Computed values

Formula  Space group  Method  Remark  Result
hexagonal AsMn  -  r2SCAN  metallic, and in good metals electrons carry most of the heat  bulk over shear modulus 1.58; longitudinal sound speed 4.56 km/s; transverse sound speed 2.67 km/s; mean sound speed 2.97 km/s; Debye temperature 341 K; minimum lattice thermal conductivity 0.82 W/(m K)
GaPd4Sc2Si  Amm2  r2SCAN  -  electrons per atom (filled shells, Ga 4p) 2.3; band centre from the Fermi level (filled shells, Ga 4p) -3.26 eV; electrons per atom (filled shells, Si 3p) 2.9; band centre from the Fermi level (filled shells, Si 3p) -3.95 eV
Dion–Jacobson NdO7RbTa2  P4/mmm  r2SCAN  -  formation energy -3.16 eV/atom
YMoN3  P21/m  r2SCAN  -  mean Bader charge (Y) 2.13 e; mean Bader charge (Mo) 2.34 e; mean Bader charge (N) -1.49 e